First-principles data

Within HSE06 on r2SCAN+rVV10 geometries, wurtzite Al0.67Sc0.33N with Y on 8.33% of the cation sites ((0001) film at +1% biaxial strain, one quasi-random Al28Sc16Y4N48 cell, uniform polarization reversal through the layered hexagonal structure) is found to have a computed electronic band gap (at the transition state) of 2.19 eV.
The nearest metal to an H on metal at an O vacancy holding one H (charge -1; with two electrons trapped on metals) in low-density amorphous structure of InGaZnO4 at 4.75 grams per cubic centimetre was studied in LAK ΔSCF on r2SCAN geometries (remark: not checked against measurements; a learned potential made the glass; without the cell's charged background, about 0.2 eV higher per unit of positive charge; some sites may ionize in a larger cell; some sites aren't minima in HSE06; most sites are probably less stable than at charge +1), where its In 3d ⟨ΔEb⟩ over 4 In sites (zero at the mean In binding energy of the film without defects) equals 0.09 eV, its ΔEB(In 3d) relative to the In average in the defect-free film (minimum of 4 In sites) equals -0.40 eV and its In 3d binding energy minus its mean over In atoms in the defect-free film, highest of 4 sites where the atom in question is In equals 0.36 eV.
Chlorotrimethylsilane adsorbed on amorphous SiO2 film surface with an areal OH density of 4.1/nm² (1.45 nm² supercell, gas pressure 10 Pa) was studied in transition-state theory on r2SCAN+rVV10 (remark: not checked against measurements; one patch of a glass that a learned potential made; the slab has a lower form), where its log10 θeq of the intact molecule at 250 °C, neglecting reactions equals -4.9.
Within LAK on r2SCAN geometries, an In atom (neighbours O at 2.09, 2.15, 2.15, 2.16 and 2.24 Å; nearest metal Zn at 2.99 Å; 5.34 Å from the defect) at an O vacancy (charge +1; the missing O was bonded to 3 In and 1 Zn; nearest metals Zn at 1.8 Å, In at 2.3 Å, In at 2.5 Å, In at 2.8 Å and In at 2.9 Å) in amorphous 5:1:6 indium-gallium-zinc oxide (remark: not checked against measurements; a learned potential made the glass; it may ionize in a larger cell; the isotropic part lacks core polarization; this form is never the stable one in HSE06) is found to have a ¹¹⁵In hyperfine tensor average (Axx + Ayy + Azz)/3 of 94.0 MHz, a smallest-magnitude eigenvalue of the In-115 hyperfine matrix of 91.0 MHz, a ¹¹⁵In hyperfine coupling tensor principal component (intermediate in magnitude) of 91.0 MHz and a principal hyperfine parameter Aii of ¹¹⁵In (largest in magnitude) of 101 MHz.